DFT-HSE06 run on wurtzite AlN (P63mc), Be on Al's site next to Si on Al's site, charge +1, spin 1/2, about Cs symmetry, nucleus: Al with 4 N at 1.89 to 1.90 Å, 2.84 Å from the atom with the most spin finished: ²⁷Al quadrupolar coupling constant = 1.28 MHz, η = 0.09, atomic spin population (Voronoi partitioning) = -0.003 electrons, l = 0 projected spin population in the atom's PAW sphere = 0.001 electrons, site-projected net spin of p character (PAW sphere) = -0.002 electrons, d-projected spin magnetization within the atom's PAW sphere = -0.001 electrons
DD-PBE0 on HSE06 geometries run on corundum (Al2O3), pair made of Mg on the Al site and C on the O site, charge 0, spin 1/2, about C1 symmetry, nucleus: Al with 5 O at 1.85 to 1.98 Å and 1 C at 2.05 Å, 2.05 Å from the atom with the most spin finished: ²⁷Al quadrupolar coupling constant = -5.04 MHz, atomic spin population (Voronoi partitioning) = 0.033 electrons